First-principles data

With transition-state theory on r2SCAN+rVV10, we obtain for the reaction [C2H3O2]* + Ru(dmpd)2 → dmpd* + [C2H3O2]Ru(dmpd) (Ru(dmpd)2 = bis(2,4-dimethylpentadienyl)ruthenium) at a full inhibitor layer of acetic acid (bound by AcOH + OH* → C2H3O2* + H2O; 3.4 per nm²) on amorphous SiO2 with 4.1 OH per nm² (1.45 nm² cell, gas at 10 Pa) (remark: not checked against measurements; a higher saddle may lie on the way; from a constrained structure, not a true saddle; one patch of a glass that a learned potential made; the by-product is still bonded; the slab has a lower form; with estimated vibrations) a common logarithm of the net per-site reaction rate in s⁻¹ at 150 °C, competition from other reactions ignored of -35.5, a common logarithm of the net per-site reaction rate in s⁻¹ at 250 °C, competition from other reactions ignored of -29.1 and a common logarithm of the net per-site reaction rate in s⁻¹ at 350 °C, competition from other reactions ignored of -24.6.